DFT results

| crystal | space group | method | net magnetic moment [μB per atom] |
|---|---|---|---|
| NiCo3 | Pm-3m, cubic | DFT-r2SCAN | 1.55 |